MgPbAl4O8 (space group No. 216) by GGA-PBEsol → lowest zone-center optical phonon frequency (negative if imaginary) 144.5 cm-1, average ε∞ 4.053, mean long-wavelength refractive index 2.013, ne − no 0.000
Mg4SnSe4Te (space group No. 160) by PET-OMat-S (machine-learned potential) → lowest zone-center optical phonon frequency (negative if imaginary) 47.52 cm-1
Ba4Ta2O9 (space group No. 176), (0001)-plane biaxial strain: -2.4% by GGA-PBEsol → lowest zone-center optical phonon frequency (negative if imaginary) 35.64 cm-1
AlPS4 (space group I222), +2.4% biaxial strain in the (001) plane, other dimensions held by rev-vdW-DF2 → lowest zone-center optical phonon frequency (negative if imaginary) 68.69 cm-1
FeRhNi2 (space group No. 25) by MACE-MPA-0 (machine-learned potential) → lowest zone-center optical phonon frequency (negative if imaginary) 126.7 cm-1
GeGa2Te4 (space group No. 119), at the lattice parameters of GeSc2Te4 by GGA-PBE → lowest zone-center optical phonon frequency (negative if imaginary) -51.72 cm-1
Cu2InAlO4 (space group P-3m1), +1% biaxial strain in the (10-10) plane by GGA-PBEsol → lowest zone-center optical phonon frequency (negative if imaginary) 54.84 cm-1
cubic WO3 by GGA-PBE → lowest zone-center optical phonon frequency (negative if imaginary) -276.4 cm-1
TlIn2P3 (space group No. 119) by GGA-PBE → lowest zone-center optical phonon frequency (negative if imaginary) 46.85 cm-1
NiCuSn2 (space group No. 58) by SevenNet-0 (machine-learned potential) → lowest zone-center optical phonon frequency (negative if imaginary) 33.45 cm-1
YAgF4 (space group R-3m) by SevenNet-0 (machine-learned potential) → lowest zone-center optical phonon frequency (negative if imaginary) 61.07 cm-1
FeZnTe2 (space group No. 160) by SevenNet-0 (machine-learned potential) (remark: not the ground state) → lowest zone-center optical phonon frequency (negative if imaginary) 39.52 cm-1
CuAu-ordered InGaSb2, +1% strain applied along the [110] axis by GGA-PBEsol → lowest zone-center optical phonon frequency (negative if imaginary) 41.72 cm-1
Au3AgCu4Sn4 (space group No. 38) by SevenNet-l3i5 (machine-learned potential) → lowest zone-center optical phonon frequency (negative if imaginary) 24.39 cm-1
ZrSSe (space group No. 12), +0.75% strain applied along the [010] axis by PBE+D3(BJ) → lowest zone-center optical phonon frequency (negative if imaginary) 65.71 cm-1
PbSi7C8 (space group No. 156), 20 GPa by GGA-PBEsol → lowest zone-center optical phonon frequency (negative if imaginary) 51.97 cm-1
Ti2CO2 (space group No. 119), 8 GPa by BLYP → lowest zone-center optical phonon frequency (negative if imaginary) 161.1 cm-1
Ag2AuIn (space group No. 225) by GGA-PBE → lowest zone-center optical phonon frequency (negative if imaginary) 82.12 cm-1
GaB2N3 (space group No. 44) by GGA-PBEsol → lowest zone-center optical phonon frequency (negative if imaginary) 277.6 cm-1, average ε∞ 5.231, mean long-wavelength refractive index 2.287
CsSnI2Br perovskite (space group P4/mmm), -0.75% uniaxial strain along [100] by PET-MAD-S 1.6 (machine-learned potential) → lowest zone-center optical phonon frequency (negative if imaginary) 11.64 cm-1
MoSSe (space group No. 186), -0.8% strain applied along the [1-100] axis by DFT-LDA → lowest zone-center optical phonon frequency (negative if imaginary) 31.83 cm-1
AlBN2 (space group No. 187), 1.5 GPa by PET-MAD-S 1.6+D3(BJ) (machine-learned potential) → lowest zone-center optical phonon frequency (negative if imaginary) -238.9 cm-1
cubic perovskite PbSnO3 (space group No. 221) by PET-MAD-S 1.6 (machine-learned potential) → lowest zone-center optical phonon frequency (negative if imaginary) -112.3 cm-1
YSc2AlN4 (space group I4/mmm) by SevenNet-l3i5 (machine-learned potential) → lowest zone-center optical phonon frequency (negative if imaginary) -220.4 cm-1